Computed values

| compound | space group | system | method | remark | result |
|---|---|---|---|---|---|
| interstitial O near the interface of orthorhombic Hf0.5Zr0.5O2(100) on amorphous SiO2 | - | 1.6 Å into the orthorhombic Hf0.5Zr0.5O2 from interface 2, bonded to 2 Hf + 1 O + 1 Zr at charge +2, bonded to 1 Hf + 2 Zr at charge -2 | TASK | one site in one model; shallow levels aren't counted; includes a wider rearrangement of the stack; the defect moves or rebonds away from this site | most stable charge state for E$_{F}$ at the valence band maximum of orthorhombic Hf$_{0.5}$Zr$_{0.5}$O$_{2}$ 1 e; most stable charge state for E$_{F}$ at the conduction band minimum of orthorhombic Hf$_{0.5}$Zr$_{0.5}$O$_{2}$ -2 e |
| cubic Dy$_{2}$O$_{3}$ | Ia$\bar{3}$ | La incorporated on the Dy sublattice, substitutional 8a site bonded to 6 O, mean bond length at the site 2.28 Å, atoms exchanged with the pure elemental phases | r2SCAN with HSE06 band edges | the guest's 4f shell is frozen; not checked against measurements | formation energy with the Fermi level at midgap 0.51 eV |
| vacancy-compensated N-doped Hf$_{0.5}$Zr$_{0.5}$O$_{2}$ in the antipolar Pbca phase (anion sites 3.12% N, O sites 1.56% vacant) | - | polar-phase (001) in-plane lattice, ε$_{∥}$ = -2%, this phase in its lowest-energy epitaxial orientation, single quasirandom Hf$_{16}$Zr$_{16}$O$_{61}$N$_{2}$ supercell | PBEsol | not checked against measurements | relative energy with respect to the ferroelectric Pca2_1 film -41.6 meV per formula unit |
| gaseous Al(C5Me5)Me2 | - | name: dimethyl(pentamethylcyclopentadienyl)aluminium | G0W0@ωB97X-D3(BJ)//ωB97X-D3(BJ) | not checked against measurements | binding energy of the occupied level numbered 20 from the HOMO, degenerate sets counted once 23.0 eV; binding energy of the occupied level numbered 21 from the HOMO, degenerate sets counted once 24.4 eV; binding energy of the occupied level numbered 22 from the HOMO, degenerate sets counted once 27.2 eV |
| wurtzite AlN | - | Mg incorporated on the Al sublattice paired with O incorporated on the N sublattice, charge +1, spin 1/2, about Cs symmetry, nucleus: Mg with 3 N at 1.98 to 2.21 Å and 1 O at 2.02 Å, part of the defect, 2.21 Å from the atom with the most spin | r2SCAN on HSE06 geometries | the sign means little, as η is near 1 | ²⁵Mg quadrupolar coupling constant C$_{Q}$ -16.0 MHz |
| 4H-SiC | P63mc | Ga on Si's site next to Ga on Si's site, in its lowest form at each charge | DD-r2SCAN | the pair may not be bound; not checked against measurements | minimum eigenvalue of the elastic dipole tensor P(q = -2), electron chemical potential at the VBM (positive for a defect that expands the host) 10.5 eV; median eigenvalue of P$_{ij}$ for q = -2 and E$_{F}$ = E$_{v}$ (positive = lattice expansion) 11.2 eV; largest principal value of the elastic dipole tensor in charge state -2 with the Fermi level at the VBM (positive for lattice expansion) 19.2 eV |
| luzonite Ga$_{0.75}$Al$_{0.25}$As | - | Bi incorporated on the Ga sublattice, ordered phase of the alloy | HSE06 | - | most positive stable charge 2 e; lowest thermodynamically stable charge state 0.00 e |
| hydroxylated wz-ZnO(0001) (5.6 μ-OH nm⁻²) | - | Cl atom (bonded to Al, and to Zn of the surface; Cl-Al 2.38 Å, Cl-surface Zn 2.30 Å) of intact adsorbed AlCl3, 0.92 nm⁻² coverage | PBEsol ΔSCF on r2SCAN+rVV10 geometries | not checked against measurements; the slab has an unscreened polarization field; partly dissociated, with a bond stretched by over 18%; at best metastable, as a reacted form is lower; a bond of the surface opens | Cl 2p3/2 core-electron binding energy shift (ΔCEBE) relative to Cl bound to Al in an isolated AlCl$_{3}$ molecule -4.31 eV |
| SiHI$_{2}$ on Si-terminated MnP-type RhSi(011) (cell axes b < a < c) pre-covered with 8.8 Cl/nm² | - | cell cross-section 1.58 nm^2 | RPBE//rev-vdW-DF2 | the same calculation in rev-vdW-DF2 missed its lab check on clean surfaces; an adsorbed state may be short-lived | shift in adsorption energy vs. the clean surface (positive if weaker) 1.62 eV |
| gas-phase reaction WBr2F3 + HF → WBrF4 + HBr | - | - | transition-state theory with Eckart tunneling on CCSD(T)//ωB97X-D3(BJ) | the same calculation in ωB97M-V missed its lab check on rates; overstated, as the saddle lies below the reactants; strong spin-orbit coupling is left out; its basis overbinds saddles with such heavy atoms, so the barrier is probably too low | log10 rate constant (cm3 molecule-1 s-1, 100 °C, high-P limit) -12.7; log10 rate constant (cm3 molecule-1 s-1, 200 °C, high-P limit) -12.9; log10 rate constant (cm3 molecule-1 s-1, 300 °C, high-P limit) -13.0; log10 rate constant (cm3 molecule-1 s-1, 400 °C, high-P limit) -13.0 |
| amorphous In2O3 | - | O atom (bonded to 4 In at 2.08 to 2.51 Å), defect-free, quenched sample 6 | HSE06 on r2SCAN geometries | such values missed their lab check; a learned potential made the glass | oxygen-17 quadrupolar coupling C_Q 3.09 MHz |
| m-HfO$_{2}$ | - | C incorporated on the O sublattice paired with Sn incorporated on the Hf sublattice, O site with 3 Hf ligands, mean bond length 2.08 Å, net spin moment 1 μB when the charge is +1 and 2 μB when it is 0 | r2SCAN + one-dimensional multiphonon theory with HSE06 coupling | one charge is never the lowest (negative U); the spin is unsure; one vibration describes it poorly; from an extrapolated curve; other routes probably dominate; such values missed their lab check badly, and real capture can be far faster | electron trapping cross-section at 300 K, direct multiphonon mechanism, trap charge +1 before capture 2.7e-20 cm² |
| zinc-blende Si$_{0.5}$Ge$_{0.5}$ | F$\bar{4}$3m | Sn incorporated on the Ge sublattice paired with a Si monovacancy, ordered alloy phase, defect charge 0, spin quantum number 1, local symmetry close to C_3v | PBEsol on HSE06 geometries | the ground state is unsure; probably depends on the cell's size | total spin-up minus spin-down population of the Ge atoms 1.10 electrons; total spin-up minus spin-down population of the Si atoms 0.88 electrons; total spin-up minus spin-down population of the Sn atoms 0.02 electrons |
| O$_{3}$* → O$_{2}$* + O* on Ru(0001) precovered with 2.9 PF$_{3}$/nm² | - | cell cross-section 1.02 nm^2 | optB88-vdW//rev-vdW-DF2 | the same calculation in rev-vdW-DF2 missed its lab check on clean surfaces' barriers; no saddle was found on the path | energy of the highest point on the proposed path relative to the gas-phase reactant -0.13 eV |
| gadolinium-doped HfO$_{2}$ in the polar Pca2_1 phase, Gd on 12.5% of cation sites with compensating V_O on 3.12% of O sites | - | (111) epitaxial film, 0% biaxial strain, alloy modeled by one Hf$_{28}$Gd$_{4}$O$_{62}$ SQS, polarization reversal of 32 formula units along the lowest path found without constraints | r2SCAN+rVV10 | 4f levels left out | volume per cation at the transition state 33.99 Å^3; calculated band gap (at the transition state) 4.45 eV |
| 8-formula-unit PbTiO$_{3}$ perovskite supercell with 2 Zr substituted for Ti | - | SQS, no configurational averaging, zero stress, space group: P4mm | PBEsol | not checked against measurements; functionals give different forms of the perovskite cell | calculated band gap 2.03 eV |
| EtSH adsorbed on bare diamond(100), with symmetric dimers (2×1) | - | coverage 0.99 per nm², reacted: split into C2H5S (on C) and H (on C), 1 S-H bond opened | rev-vdW-DF2//r2SCAN+rVV10 | the same calculation in r2SCAN+rVV10 missed its lab check; other products may be lower | reactive adsorption energy E$_{ads}$ vs. gas-phase adsorbate (more negative = stronger binding) -3.57 eV |
| gas-phase dissociative electron attachment e⁻ + Pt(CO)3(py) → Pt(CO)2(py)⁻ (as loosely held pieces) + CO | - | py: pyridine | r2SCAN-D4//ωB97X-D3(BJ) | not checked against measurements | thermochemical threshold at 0 K 0.08 eV |
| HfSiO4 | I41/amd | Fe on Hf's site, charge -1, spin 5/2, about D2d symmetry, nucleus: O with 1 Si at 1.63 Å and 2 Hf at 2.12 to 2.27 Å, 4.49 Å from the atom with the most spin, mean of 4 alike | r2SCAN on HSE06 geometries | - | ¹⁷O NQCC -2.73 MHz; site spin magnetisation (Voronoi-cell integration) 0.006 electrons |
| Al$_{2}$O$_{3}$-covered GaN(0001) | - | Al atom (bonded to 4 O at 1.73 to 1.83 Å; 2.3 Å from the defect's centre; 2.1 Å into the amorphous Al2O3 from the interface at the Ga face (0001) of GaN) at an O vacancy with added 2 H (charge +4; 1.7 Å into the amorphous Al2O3 from the interface at the Ga face (0001) of GaN) in a stack | HSE06 ΔSCF | atoms' shifts narrowly missed their lab check; one small model of the interface; the glass has partly ordered; includes a wider rearrangement of the stack; the passivant doesn't stay bonded at the defect; the frozen core made Al's shifts 12% off in test molecules | Al 2p chemical shift from the average binding energy in the bulk-like region of the amorphous Al$_{2}$O$_{3}$ in the absence of the defect 1.90 eV |
| dissociation of COOH* into CO$_{2}$* and H* on the Si-terminated HfSi(210) surface (lattice parameters b < c < a) | - | - | rev-vdW-DF2 | - | transition-state O–H bond length for the bond being broken 1.31 angstrom; absolute value of the transition-state imaginary frequency, frozen slab 1402 1/cm; Bader charge on the adsorbate in the transition state (net) -1.55 e; zero-point energy correction to the forward activation energy -0.16 eV |
| Si(100)-2×1 fully terminated by H–Si–Si–H dimers | - | reaction Si-H* + PCl3 → Si-PCl2* + HCl (ligand exchange on a hydrogen-ended surface), slab area 1.18 nm² per cell | r2SCAN+rVV10 | its k-points omit Γ, so the gap may be too wide | E$_{HOMO}$ (slab, vs. vacuum, before reaction) -5.25 eV; energy of the slab's lowest unoccupied state relative to the vacuum level before reaction -3.56 eV; E$_{HOMO}$ − E$_{vac}$ of the slab after the reaction step with any gaseous product removed -5.54 eV |
| cubic Al | Fm$\bar{3}$m | Br–vacancy complex, vacancies in thermal equilibrium, HBr and H$_{2}$ partial pressures of 1 bar each, neglecting compound formation | r2SCAN | not checked against measurements | log₁₀ c$_{eq}$ (dissolved Br atoms per host atom, T = 100 °C) -41.9; log₁₀ c$_{eq}$ (dissolved Br atoms per host atom, T = 400 °C) -25.1; log₁₀ c$_{eq}$ (dissolved Br atoms per host atom, T = 800 °C) -17.2 |
| amorphous phase of In-Ga-Zn-O with 3:1:1 cation stoichiometry | - | O atom (bonded to 2 In and 1 Zn at 1.93 to 2.11 Å), defect-free, melt-quenched sample 8 | HSE06 on r2SCAN geometries | such values missed their lab check; a learned potential made the glass | oxygen-17 quadrupolar coupling C_Q 4.31 MHz |